We ran r2SCAN with spin–orbit coupling on holes in ZnGaAlSe4 (I-4) and found that its thermopower at 600 K for a doping level of 1e+18 cm⁻³ is 666 μV K⁻¹, its thermopower at 600 K for a doping level of 1e+19 cm⁻³ is 469 μV K⁻¹, its thermopower at 600 K for a doping level of 1e+20 cm⁻³ is 278 μV K⁻¹ and its thermopower at 600 K for a doping level of 1e+21 cm⁻³ is 126 μV K⁻¹. When holes in the valence band of LaMoN3 (R3c) is calculated with HSE06 with spin–orbit coupling, the thermopower at 600 K for a doping level of 1e+18 cm⁻³ is 716 μV K⁻¹, the thermopower at 600 K for a doping level of 1e+19 cm⁻³ is 517 μV K⁻¹, the thermopower at 600 K for a doping level of 1e+20 cm⁻³ is 322 μV K⁻¹ and the thermopower at 600 K for a doping level of 1e+21 cm⁻³ is 150 μV K⁻¹. When holes in the valence band of AuO (C2/c) is calculated with r2SCAN with spin–orbit coupling (remark: The undoped crystal's own electrons and holes change the coefficient by 10 μV/K or more up to 10²⁰ per cm³ at 300 K, up to 10²¹ at 600 K and up to 10²¹ at 900 K, and the second set's often at heavier doping and lower temperature too. Those values, of which some even have their sign reversed, hang on the overlap, and on giving electrons and holes the same relaxation time. r2SCAN can close a real gap. HSE06 gives these bands a gap of 0.08 eV), the thermopower at 600 K for a doping level of 1e+18 cm⁻³ is -4 μV K⁻¹, the thermopower at 600 K for a doping level of 1e+19 cm⁻³ is -4 μV K⁻¹, the thermopower at 600 K for a doping level of 1e+20 cm⁻³ is 1 μV K⁻¹ and the thermopower at 600 K for a doping level of 1e+21 cm⁻³ is 42 μV K⁻¹. We ran HSE06 with spin–orbit coupling on holes in the valence band of BaAg2SiTe3Se (P1) and found that its thermopower at 600 K for a doping level of 1e+18 cm⁻³ is 431 μV K⁻¹, its thermopower at 600 K for a doping level of 1e+19 cm⁻³ is 244 μV K⁻¹ and its thermopower at 600 K for a doping level of 1e+20 cm⁻³ is 89 μV K⁻¹. When holes in Ag2BeGeO4 (I-4) is calculated with HSE06 with spin–orbit coupling, the thermopower at 600 K for a doping level of 1e+18 cm⁻³ is 844 μV K⁻¹, the thermopower at 600 K for a doping level of 1e+19 cm⁻³ is 646 μV K⁻¹, the thermopower at 600 K for a doping level of 1e+20 cm⁻³ is 448 μV K⁻¹ and the thermopower at 600 K for a doping level of 1e+21 cm⁻³ is 250 μV K⁻¹. We ran HSE06 with spin–orbit coupling on electron carriers in Ba3SbBO3 (P63/mmc) and found that its thermopower at 600 K for a doping level of 1e+18 cm⁻³ is -730 μV K⁻¹, its thermopower at 600 K for a doping level of 1e+19 cm⁻³ is -532 μV K⁻¹, its thermopower at 600 K for a doping level of 1e+20 cm⁻³ is -336 μV K⁻¹ and its thermopower at 600 K for a doping level of 1e+21 cm⁻³ is -153 μV K⁻¹. We ran HSE06 with spin–orbit coupling on electron carriers in MgInAlS4 (I-4) and found that its thermopower at 600 K for a doping level of 1e+18 cm⁻³ is -432 μV K⁻¹, its thermopower at 600 K for a doping level of 1e+19 cm⁻³ is -240 μV K⁻¹ and its thermopower at 600 K for a doping level of 1e+20 cm⁻³ is -86 μV K⁻¹. When holes in the valence band of Bi3O2S3 (I4/mmm) is calculated with r2SCAN with spin–orbit coupling (remark: The undoped crystal's own electrons and holes change the coefficient by 10 μV/K or more up to 10¹⁹ per cm³ at 300 K, up to 10²⁰ at 600 K and up to 10²¹ at 900 K, and the second set's often at heavier doping and lower temperature too. Those values, of which some even have their sign reversed, hang on the gap, and on giving electrons and holes the same relaxation time. r2SCAN usually makes a gap too narrow. HSE06 gives these bands a gap of 0.36 eV), the thermopower at 600 K for a doping level of 1e+18 cm⁻³ is -102 μV K⁻¹, the thermopower at 600 K for a doping level of 1e+19 cm⁻³ is -88 μV K⁻¹, the thermopower at 600 K for a doping level of 1e+20 cm⁻³ is 97 μV K⁻¹ and the thermopower at 600 K for a doping level of 1e+21 cm⁻³ is 114 μV K⁻¹. We ran r2SCAN with spin–orbit coupling on holes in the valence band of IrSiTe (P21/c) (remark: The undoped crystal's own electrons and holes change the coefficient by 10 μV/K or more up to 10¹⁸ per cm³ at 900 K, and the second set's often at heavier doping and lower temperature too. Those values hang on the gap, and on giving electrons and holes the same relaxation time. r2SCAN usually makes a gap too narrow. HSE06 gives these bands a gap of 1.51 eV) and found that its thermopower at 600 K for a doping level of 1e+18 cm⁻³ is 666 μV K⁻¹, its thermopower at 600 K for a doping level of 1e+19 cm⁻³ is 469 μV K⁻¹, its thermopower at 600 K for a doping level of 1e+20 cm⁻³ is 281 μV K⁻¹ and its thermopower at 600 K for a doping level of 1e+21 cm⁻³ is 122 μV K⁻¹. When electrons in Sr4PdO6 (R-3c) is calculated with HSE06 with spin–orbit coupling, the thermopower at 600 K for a doping level of 1e+18 cm⁻³ is -799 μV K⁻¹, the thermopower at 600 K for a doping level of 1e+19 cm⁻³ is -600 μV K⁻¹, the thermopower at 600 K for a doping level of 1e+20 cm⁻³ is -402 μV K⁻¹ and the thermopower at 600 K for a doping level of 1e+21 cm⁻³ is -205 μV K⁻¹. We ran r2SCAN with spin–orbit coupling on holes in the valence band of Cs3TiF7 (P4/mbm) and found that its thermopower at 600 K for a doping level of 1e+18 cm⁻³ is 841 μV K⁻¹, its thermopower at 600 K for a doping level of 1e+19 cm⁻³ is 642 μV K⁻¹, its thermopower at 600 K for a doping level of 1e+20 cm⁻³ is 444 μV K⁻¹ and its thermopower at 600 K for a doping level of 1e+21 cm⁻³ is 243 μV K⁻¹. We ran r2SCAN with spin–orbit coupling on electron carriers in β-germanium nitride (P63/m) and found that its thermopower at 600 K for a doping level of 1e+18 cm⁻³ is -411 μV K⁻¹, its thermopower at 600 K for a doping level of 1e+19 cm⁻³ is -220 μV K⁻¹ and its thermopower at 600 K for a doping level of 1e+20 cm⁻³ is -74 μV K⁻¹. We ran r2SCAN with spin–orbit coupling on holes in the valence band of Bi2O(SO4)2 (P-1) (remark: The holes are so heavy that they may hop rather than move in bands, which the calculation assumes) and found that its thermopower at 600 K for a doping level of 1e+18 cm⁻³ is 771 μV K⁻¹, its thermopower at 600 K for a doping level of 1e+19 cm⁻³ is 573 μV K⁻¹, its thermopower at 600 K for a doping level of 1e+20 cm⁻³ is 375 μV K⁻¹ and its thermopower at 600 K for a doping level of 1e+21 cm⁻³ is 180 μV K⁻¹. When electrons in Be2(BO3)(OH)·H2O (P1) is calculated with r2SCAN with spin–orbit coupling, the thermopower at 600 K for a doping level of 1e+18 cm⁻³ is -505 μV K⁻¹, the thermopower at 600 K for a doping level of 1e+19 cm⁻³ is -309 μV K⁻¹ and the thermopower at 600 K for a doping level of 1e+20 cm⁻³ is -132 μV K⁻¹. When holes in BaAl2Si3O4N4 (Cmc21) is calculated with HSE06 with spin–orbit coupling, the thermopower at 600 K for a doping level of 1e+18 cm⁻³ is 741 μV K⁻¹, the thermopower at 600 K for a doping level of 1e+19 cm⁻³ is 542 μV K⁻¹, the thermopower at 600 K for a doping level of 1e+20 cm⁻³ is 344 μV K⁻¹ and the thermopower at 600 K for a doping level of 1e+21 cm⁻³ is 150 μV K⁻¹. When holes in kappa-Ga2O3 (Pna21) is calculated with r2SCAN with spin–orbit coupling (remark: The holes are so heavy that they may hop rather than move in bands, which the calculation assumes), the thermopower at 600 K for a doping level of 1e+18 cm⁻³ is 830 μV K⁻¹, the thermopower at 600 K for a doping level of 1e+19 cm⁻³ is 632 μV K⁻¹, the thermopower at 600 K for a doping level of 1e+20 cm⁻³ is 434 μV K⁻¹ and the thermopower at 600 K for a doping level of 1e+21 cm⁻³ is 237 μV K⁻¹. We ran r2SCAN with spin–orbit coupling on electrons in HgF2 (Fm-3m) and found that its thermopower at 600 K for a doping level of 1e+18 cm⁻³ is -436 μV K⁻¹, its thermopower at 600 K for a doping level of 1e+19 cm⁻³ is -243 μV K⁻¹ and its thermopower at 600 K for a doping level of 1e+20 cm⁻³ is -87 μV K⁻¹. We ran r2SCAN with spin–orbit coupling on holes in BaSr3Ti4O12 (I4mm) and found that its thermopower at 600 K for a doping level of 1e+18 cm⁻³ is 755 μV K⁻¹, its thermopower at 600 K for a doping level of 1e+19 cm⁻³ is 557 μV K⁻¹, its thermopower at 600 K for a doping level of 1e+20 cm⁻³ is 362 μV K⁻¹ and its thermopower at 600 K for a doping level of 1e+21 cm⁻³ is 186 μV K⁻¹. We ran HSE06 with spin–orbit coupling on holes in the valence band of lapieite (CuNiSbS3) and found that its thermopower at 600 K for a doping level of 1e+18 cm⁻³ is 683 μV K⁻¹, its thermopower at 600 K for a doping level of 1e+19 cm⁻³ is 485 μV K⁻¹, its thermopower at 600 K for a doping level of 1e+20 cm⁻³ is 291 μV K⁻¹ and its thermopower at 600 K for a doping level of 1e+21 cm⁻³ is 126 μV K⁻¹. We ran r2SCAN with spin–orbit coupling on electrons in Ba2ZnSbP (P21/m) (remark: The undoped crystal's own electrons and holes change the coefficient by 10 μV/K or more up to 10¹⁸ per cm³ at 600 K and up to 10¹⁹ at 900 K, and the second set's often at heavier doping and lower temperature too. Those values, of which some even have their sign reversed, hang on the gap, and on giving electrons and holes the same relaxation time. r2SCAN usually makes a gap too narrow. HSE06 gives these bands a gap of 0.92 eV) and found that its thermopower at 600 K for a doping level of 1e+18 cm⁻³ is -591 μV K⁻¹, its thermopower at 600 K for a doping level of 1e+19 cm⁻³ is -463 μV K⁻¹, its thermopower at 600 K for a doping level of 1e+20 cm⁻³ is -269 μV K⁻¹ and its thermopower at 600 K for a doping level of 1e+21 cm⁻³ is -95 μV K⁻¹. We ran r2SCAN with spin–orbit coupling on holes in Ba2Zn3As2O2 (I4/mmm) (remark: The undoped crystal's own electrons and holes change the coefficient by 10 μV/K or more up to 10¹⁸ per cm³ at 600 K and up to 10¹⁹ at 900 K, and the second set's often at heavier doping and lower temperature too. Those values, of which some even have their sign reversed, hang on the gap, and on giving electrons and holes the same relaxation time. r2SCAN usually makes a gap too narrow. HSE06 gives these bands a gap of 0.96 eV) and found that its thermopower at 600 K for a doping level of 1e+18 cm⁻³ is 503 μV K⁻¹, its thermopower at 600 K for a doping level of 1e+19 cm⁻³ is 371 μV K⁻¹, its thermopower at 600 K for a doping level of 1e+20 cm⁻³ is 200 μV K⁻¹ and its thermopower at 600 K for a doping level of 1e+21 cm⁻³ is 75 μV K⁻¹. When holes in NbO2 (P21/c) is calculated with r2SCAN with spin–orbit coupling (remark: The undoped crystal's own electrons and holes change the coefficient by 10 μV/K or more up to 10¹⁹ per cm³ at 600 K and up to 10²⁰ at 900 K, and the second set's often at heavier doping and lower temperature too. Those values, of which some even have their sign reversed, hang on the gap, and on giving electrons and holes the same relaxation time. r2SCAN usually makes a gap too narrow. HSE06 gives these bands a gap of 1.16 eV), the thermopower at 600 K for a doping level of 1e+18 cm⁻³ is -257 μV K⁻¹, the thermopower at 600 K for a doping level of 1e+19 cm⁻³ is 108 μV K⁻¹, the thermopower at 600 K for a doping level of 1e+20 cm⁻³ is 335 μV K⁻¹ and the thermopower at 600 K for a doping level of 1e+21 cm⁻³ is 169 μV K⁻¹. When holes in the valence band of AgZnAlF6 (P-31c) is calculated with r2SCAN with spin–orbit coupling (remark: The holes are so heavy that they may hop rather than move in bands, which the calculation assumes), the thermopower at 600 K for a doping level of 1e+18 cm⁻³ is 855 μV K⁻¹, the thermopower at 600 K for a doping level of 1e+19 cm⁻³ is 656 μV K⁻¹, the thermopower at 600 K for a doping level of 1e+20 cm⁻³ is 458 μV K⁻¹ and the thermopower at 600 K for a doping level of 1e+21 cm⁻³ is 258 μV K⁻¹. When electrons in CaCuTeF (P4/nmm) is calculated with r2SCAN with spin–orbit coupling, the thermopower at 600 K for a doping level of 1e+18 cm⁻³ is -773 μV K⁻¹, the thermopower at 600 K for a doping level of 1e+19 cm⁻³ is -575 μV K⁻¹, the thermopower at 600 K for a doping level of 1e+20 cm⁻³ is -378 μV K⁻¹ and the thermopower at 600 K for a doping level of 1e+21 cm⁻³ is -191 μV K⁻¹.